monoclinic CaBi2O4 [C2/m] by r²SCAN+rVV10 => atomic volume 16.9 Å³ per atom